DFT results

Formula & System & Functional & Remark & Result \\
\hline
isolated Si⁰–As⁰ atom pair & lowest electronic state identified & scalar-relativistic r²SCAN & - & energy of the HOMO with the atoms 0.5 Å apart -1.84 eV; energy of the HOMO with the atoms 0.6 Å apart -1.15 eV; energy of the HOMO with the atoms 0.7 Å apart -2.35 eV; energy of the HOMO with the atoms 0.8 Å apart -2.93 eV; energy of the HOMO with the atoms 0.9 Å apart -3.32 eV; energy of the HOMO with the atoms 1 Å apart -3.67 eV \\
underdense amorphous InGaZnO$_{4}$ of density 4.75 g/cm³ & Ga atom (bonded to 4 O; 3.71 Å from the defect) at interstitial H (charge -1; as H on metal; nearest metals In at 1.7 Å, Zn at 3.2 Å, Ga at 3.4 Å, Ga at 3.7 Å and Zn at 3.8 Å) & r2SCAN & not checked against measurements; a learned potential made the glass; usually not the lowest form at this charge; without the cell's charged background, about 0.2 eV higher per unit of positive charge; with the core hole its sign may differ & initial-state Ga 1s binding energy relative to the average for gallium in the defect-free film -0.35 eV; initial-state ΔBE(Ga 1s) vs. the same atom without the defect -0.20 eV \\
gaseous AlCl(NEtMe)⁻ & anion of: chloro(ethylmethylamido)aluminium & ωB97M-V//ωB97X-D3(BJ) & - & spin multiplicity of the ground state 1 \\
Al(CH$_{3}$)$_{3}$Cl + Rh(PF$_{3}$)$_{2}$ → Rh(CH$_{3}$)(PF$_{3}$)$_{2}$ + Al(CH$_{3}$)$_{2}$Cl reaction with all species adsorbed on Al/Rh-terminated RhAl(110) & - & harmonic transition-state theory on optB88-vdW//rev-vdW-DF2 & the same calculation in rev-vdW-DF2 missed its lab check on barriers; a pose with a barely broken bond is lower; only an estimate, as no saddle converged; further bonds break past the saddle & log10 of the forward reaction rate per site in s⁻¹ at unit coverages and 200 °C -1.0; log10 of the forward reaction rate per site in s⁻¹ at unit coverages and 300 °C 1.4; log10 of the forward reaction rate per site in s⁻¹ at unit coverages and 400 °C 3.1 \\
a-InGaZnO (In:Ga:Zn = 4:2:3) & hydroxyl's H at an O vacancy holding two H (charge +2) & LAK on r²SCAN geometries & such values missed their lab check, which had only other elements; a learned potential made the glass & magnitude of the ²H NQCC C_Q, 6-site average 0.240 MHz; unsigned quadrupolar coupling C_Q of the ²H nucleus, lowest value among 6 sites 0.120 MHz; unsigned quadrupolar coupling C_Q of the ²H nucleus, greatest value among 6 sites 0.291 MHz; 1σ variation over 6 sites in the unsigned ²H NMR quadrupolar coupling C_Q 0.068 MHz \\
a-InGaZnO (In:Ga:Zn = 1:3:6) & O atom (neighbours Ga at 1.83 Å (which has 4 O), Ga at 1.85 Å (4 O), Ga at 2.05 Å (6 O)), quenched structure 3, no defects & r2SCAN & not checked against measurements; a learned potential made the glass & initial-state O 1s binding energy relative to the average for oxygen in the defect-free film 0.24 eV \\
anatase TiO$_{2}$ & Ni$_\text{i}$ defect & HSE06 & a lower state may be missing; this method missed its lab check on levels & zero-phonon line (ZPL) for electron capture at q = +3 2.10 eV; structural relaxation energy after a defect of charge +3 captures an electron 1.41 eV; mean phonon energy ħω for electron capture at q = +3 77 meV; lower limit of the Huang-Rhys parameter for electron capture at q = +3 18.3; classical CC-diagram barrier to nonradiative electron trapping by a defect of charge +3 0.08 eV \\
surface-fluorinated monoclinic ZrO$_{2}$($\bar{1}$11) (F coverage: 18.0 atoms/nm²) & ligand transfer F* + Hacac → acac* + HF, which hands acac to a top Zr atom (originally bonded to 5 F and 3 O), 1.33 nm² surface cell & rev-vdW-DF2//r²SCAN+rVV10 & not checked against measurements; the starting site has a lower form; the surface is metastable, as it has a lower form & adsorption energy before reaction (negative if bound) -1.09 eV; energy change of reaction at infinite separation of reactants and products, using the lowest-energy form of the surface found -0.32 eV \\